compound  symmetry  system  method  remark  result
monoclinic AlIn4GaSe6  No. 8  -  rev-vdW-DF2  -  formation energy -0.53 eV atom⁻¹
MgNi2AuN  P4/mmm  -  PBEsol  -  formation energy -0.26 eV atom⁻¹
tetragonal Hf2TiInN  No. 123  Mo_Ti, site fraction 1/6  rev-vdW-DF2  doubtful: it includes the strain energy of another functional's geometry  substitution energy 1.17 eV
monoclinic CoCu2Al4  No. 8  -  HSE06  -  average DOS within approximately ±0.2 eV of the Fermi level 0.247 states/eV per atom
orthorhombic Ba2Al4Si3Ge  No. 21  -  HSE06  -  average DOS within approximately ±0.4 eV of the Fermi level 0.265 states/eV per atom
monoclinic LuSeO3F  No. 11  Br_O (3-fold site), site fraction 1/12  r2SCAN  -  net μ_spin per cell 1 μ_B
hexagonal Sc3SnN2  No. 194  neutral Sc_Sn, calculated in a cell of 36 atoms  r2SCAN-L  -  average DOS within approximately ±0.4 eV of the Fermi level 0.403 states/eV per atom
Pt5Ag6  -  thin (100)-oriented layer, ≈9-Å-thick layer, film plane {211} in the underlying cubic frame, outermost Pt exchanged for Pd  HSE03  -  average DOS within approximately ±0.2 eV of the Fermi level 0.371 states/eV per atom
monoclinic Rb4K2Fe2O5  No. 8  -  r2SCAN+rVV10  -  maximum spin magnetic moment on a single atom 3.243 μ_B
NbPdTe2  P21/c  sheet, 1 layer  r2SCAN+D3(BJ)  -  energy of cleavage 0.49 J/m^2
GeSe2  I-42d  neutral Se-on-Ge antisite, 30-atom cell, Ge-rich  SCAN  doubtful: it includes the strain energy of another functional's geometry  defect formation energy 2.79 eV
trigonal Li3AcBi2(11-20) surface  No. 164  film thickness 4.8 Å  PET-MAD-S 1.6 (machine-learned potential)  -  surface energy σ 0.56 J/m^2
trigonal LaSc3Al8  No. 156  Nb_Sc (next to 12 Al, 1 La and 3 Sc), site fraction 1/9  HSE06  -  substitution energy 0.71 eV
tetragonal Ta4Ru5Zn(110) surface  No. 123  film thickness 6.7 Å  PBEsol  -  electron work function 4.77 eV
Ta2PdNiSi4  Pm  -  PBEsol  -  volume per atom 14.4 A^3/atom
tetragonal Hf4MnFe3  No. 123  -  PBEsol  without LO-TO splitting  maximum zone-center phonon frequency (no LO-TO splitting) 253 cm^-1